Calculations on phosphorus incorporated on the carbon sublattice (P_C) (site 2 of 3) in rhombohedral WTi4C5 (tungsten titanium carbide) (R-3m) (6.67% P doping) with GGA-PBE yield an average DOS within approximately ±0.4 eV of the Fermi level of 0.288 states/eV per atom. Calculations on a (001) film of Al (about 10 Å thick, with Ag for the outermost Al) with GGA-PBEsol yield a mean NN distance of 2.749 angstrom, a thickness between the outermost atoms of 7.775 angstrom and a distance from a substituent to the closest unsubstituted atom of the slab of 2.727 angstrom. With LDA, we obtain for neutral interstitial sulfur (S_i) in trigonal TiS2 (titanium(IV) sulfide) (P-3m1) (27 atoms/cell) an average DOS within approximately ±0.4 eV of the Fermi level of 0.321 states/eV per atom. With LDA, we obtain for a neutral carbon vacancy defect (Vac_C) (site 2 of 3) in monoclinic ordered Ta0.6Nb0.4C (C2/m) (30 atoms/cell) a mean radial shift ⟨Δr⟩ of the defect's first neighbours (negative if inward) of 0.077 angstrom and a displacement d_max of the most displaced host atom of 0.091 angstrom. Calculations on Pt2Pd2GeSi3 (Pm) with LDA+SOC yield an average DOS within approximately ±0.4 eV of the Fermi level of 0.281 states/eV per atom. With HSE06@PBE, we obtain for a free-standing 2D crystal of hexagonal BN (boron nitride) (P-6m2) (layer count 3) an electron affinity (EA) of 0.9 eV. In the lab, BN (cubic, F-43m) shows an electron affinity of -0.3 eV. Calculations on Nb2WCN2 (P3m1) with GGA-PBE yield an E_form of -0.8 eV atom⁻¹. With PBEsol+D3, we obtain for a sheet of SnS2 an electron affinity (EA) of 5.3 eV. With PET-MAD-S 1.6 (machine-learned potential), we obtain for orthorhombic Nb-W compound Nb2W3 (Fmmm) a Hill-averaged shear modulus G_H of 81.86 GPa, a Young's modulus (Voigt–Reuss–Hill average) of 213.7 GPa, a polycrystalline Poisson's ratio ν (Hill average) of 0.305, a polycrystalline longitudinal elastic wave velocity v_l of 4.468 km/s, a v_t (polycrystal) of 2.365 km/s and a Θ_D (elastic) of 307.7 K. Calculations on hexagonal ZrMoN2 (zirconium molybdenum nitride) (P-6m2) with GGA-PBEsol (remark: without LO-TO splitting) yield a maximum zone-center phonon frequency (no LO-TO splitting) of 567 1/cm. Calculations on a sheet of Cd3HgCl5Br3 (Cm) (2 layers) with PBE+D3(BJ) (remark: doubtful) yield an ionization potential (IP) of 7.4 eV. With GGA-PBEsol, we obtain for the (010) monoclinic Cu-Al compound CuAl3 surface (C2/m) (4.2 Å thick layer) a work function Φ of 4.4 eV. With revPBE, we obtain for the (001) C54-titanium disilicide surface (4.3 Å thick layer) a work function Φ of 3.8 eV. Experimentally, TiSi2 (Fddd) has a work function of 3.95 eV. With GGA-PBE, we obtain for ZrTiSi2 (Pmn21) an a of 3.728 angstrom, a length of lattice vector b of 6.771 angstrom, a cell parameter along the c axis of 5.183 angstrom, a mass density of 4.956 g/cm³, a mean NN distance of 2.545 angstrom and a closest atom–atom distance of 2.444 angstrom. Calculations on germanium incorporated on the gallium sublattice (Ge_Ga) in rhombohedral ScGaAl2O6 (scandium gallium aluminum oxide) (R3) (site fraction 1/4) with LDA (remark: doubtful: it includes the strain energy of another functional's geometry) yield a substitution energy of 2.5 eV. With GGA-PBEsol, we obtain for orthorhombic WPSb (Cmc2_1) an average DOS within approximately ±0.2 eV of the Fermi level of 0.260 states/eV per atom.